Calculated properties

With r2SCAN ΔSCF on r2SCAN+rVV10 geometries, we obtain for a surface Ru atom (bonded to 3 H and 9 Ru, and to Al of the adsorbate; 0.1 Å above the adsorbate-free surface's top heavy atom) beside intact adsorbed Al(NMe2)3 on Ru(0001)-(1×1)-H with H in all fcc hollows (surface coverage 0.99 nm⁻²) (remark: its lab check passed, but had no case like this; a bond of the surface opens) a Ru 3d5/2 core-level binding energy (CLBE, Fermi-level reference, aligned to one measured peak) of 279.87 eV, a Ru 3d5/2 chemical shift referenced to the substrate's own Ru 3d5/2 line of -0.13 eV, an initial-state part of BE(Ru 3d5/2) − BE(substrate Ru 3d5/2) of -0.22 eV and a final-state contribution to the Ru 3d5/2 core-level shift relative to the substrate peak of 0.09 eV.